First-principles data

Q: What does DFT-r2SCAN give for YTaN$_{2}$O (space group Fmmm) (remark: doubtful)?
A: The CBM effective mass is 0.43 m0.

Q: What does DFT-PBEsol give for Cd3MgS2Se2 (space group Cmmm) (+1% uniaxial strain along [010])?
A: The strain energy is 0.599 meV/atom and the axial stress under uniaxial loading (tensile positive) is 1.033 GPa.

Task: estimate the GAM result for Co$_{8}$Li$_{3}$ZnGe$_{4}$ (space group I4/mmm).
Answer: density of electronic states g(E) within roughly 0.4 eV on either side of the Fermi level 0.765 states/eV per atom

Task: estimate the DFT-PBEsol result for SnPb2STe2 (space group C2/m).
Answer: ΔH$_{f}$ -0.4 eV/atom